[SevenNet-0 (machine-learned potential)] PbLaScO4 [I4mm], +1.5% uniaxial strain along [001]: energy relative to the unstrained cell = 0.245 meV/atom, uniaxial stress, positive in tension = 0.345 GPa
[r²SCAN+rVV10] TiS2 [P-3m1, no. 164], +3% biaxial strain in the (0001) plane: energy relative to the unstrained cell = 17.75 meV/atom, mean in-plane stress, positive in tension = 4.957 GPa
[rigid-ion Morse (force field)] MgO, +3% biaxial strain in the (001) plane: energy relative to the unstrained cell = 15.22 meV/atom, mean in-plane stress, positive in tension = 7.887 GPa
[PBE] zinc blende AgI, +3% biaxial strain in the (001) plane: energy relative to the unstrained cell = 3.371 meV/atom, mean in-plane stress, positive in tension = 0.495 GPa
[LDA] GeBiSbTe4 [P2], +1.2% biaxial strain in the (001) plane: energy relative to the unstrained cell = 1.476 meV/atom, mean in-plane stress, positive in tension = 0.586 GPa
[SevenNet-l3i5 (machine-learned potential)] Sc4Y3N7 [Cm, no. 8], -2% biaxial strain in the (001) plane: energy relative to the unstrained cell = 12.74 meV/atom, mean in-plane stress, positive in tension = -8.038 GPa
[PBEsol] SnSi5 [P3m1, no. 156], +2.4% biaxial strain in the (0001) plane: energy relative to the unstrained cell = 13.81 meV/atom, mean in-plane stress, positive in tension = 4.002 GPa
[r²SCAN] GeSi2O6 [C222], -0.5% uniaxial strain along [001]: energy relative to the unstrained cell = 0.090 meV/atom, uniaxial stress, positive in tension = -0.400 GPa
[MACE-MPA-0 (machine-learned potential)] InAlO3 [R3c], -1% biaxial strain in the (0001) plane: energy relative to the unstrained cell = 2.955 meV/atom, mean in-plane stress, positive in tension = -4.497 GPa
[Stillinger-Weber (force field)] ordered Cd0.5Hg0.5Se0.25Te0.75 [R3m, no. 160], +1.5% biaxial strain in the (0001) plane, other dimensions held: energy relative to the unstrained cell = 4.612 meV/atom, mean in-plane stress, positive in tension = 1.485 GPa
[PET-OMat-S (machine-learned potential)] ThAu2Al2 [P4/nmm], +1.5% biaxial strain in the (110) plane, other dimensions held: energy relative to the unstrained cell = 6.977 meV/atom, mean in-plane stress, positive in tension = 3.547 GPa
[PET-OMat-S (machine-learned potential)] TaN [P-62m], +1% biaxial strain in the (0001) plane: energy relative to the unstrained cell = 4.566 meV/atom, mean in-plane stress, positive in tension = 6.218 GPa
[CHGNet 0.3.0 (machine-learned potential)] TiGeSi [F222, no. 22], -1.5% uniaxial strain along [100]: energy relative to the unstrained cell = 1.068 meV/atom, uniaxial stress, positive in tension = -1.376 GPa
[PET-MAD-S 1.6 (machine-learned potential)] SnTiPb2O6 [Fm-3m, no. 225], +2% uniaxial strain along [110]: energy relative to the unstrained cell = 2.209 meV/atom, uniaxial stress, positive in tension = 2.929 GPa
[PBEsol+U] InCu2ScO4 [C2/m, no. 12], +1% biaxial strain in the (010) plane: energy relative to the unstrained cell = 2.333 meV/atom, mean in-plane stress, positive in tension = 2.798 GPa
[PBEsol] InScN2 [Pna21], +1.2% uniaxial strain along [100]: energy relative to the unstrained cell = 0.753 meV/atom, uniaxial stress, positive in tension = 1.387 GPa
[MACE-MPA-0 (machine-learned potential)] Hf3NbO8 [I-42m], -1.5% uniaxial strain along [001]: energy relative to the unstrained cell = 2.374 meV/atom, uniaxial stress, positive in tension = -4.651 GPa
[PBEsol] B20 RuGe, +0.75% biaxial strain in the (001) plane: energy relative to the unstrained cell = 1.190 meV/atom, mean in-plane stress, positive in tension = 1.822 GPa
[r²SCAN] ScInZn4O7 [P63/mmc, no. 194], +1% biaxial strain in the (0001) plane: energy relative to the unstrained cell = 2.225 meV/atom, mean in-plane stress, positive in tension = 2.971 GPa
[PBEsol] rutile-type ZrO2 [P42/mnm, no. 136], +2.4% biaxial strain in the (001) plane: energy relative to the unstrained cell = 14.30 meV/atom, mean in-plane stress, positive in tension = 7.580 GPa
[MACE-MPA-0 (machine-learned potential)] ordered Cs0.75Rb0.25Cl0.25I0.75 [R-3m, no. 166], +1% biaxial strain in the (10-10) plane: energy relative to the unstrained cell = 0.530 meV/atom, mean in-plane stress, positive in tension = 0.182 GPa
[rigid-ion Morse (force field)] hexagonal Gd2O3, +2.4% uniaxial strain along [0001]: energy relative to the unstrained cell = 1.811 meV/atom, uniaxial stress, positive in tension = 1.611 GPa
[PET-OMat-S (machine-learned potential)] Ni2Co3Si10 [C2/m, no. 12], -3% uniaxial strain along [100]: energy relative to the unstrained cell = 6.637 meV/atom, uniaxial stress, positive in tension = -5.635 GPa
[MACE-MPA-0 (machine-learned potential)] MoVTaO8 [Cm, no. 8], -1.5% biaxial strain in the (010) plane: energy relative to the unstrained cell = 4.774 meV/atom, mean in-plane stress, positive in tension = -3.839 GPa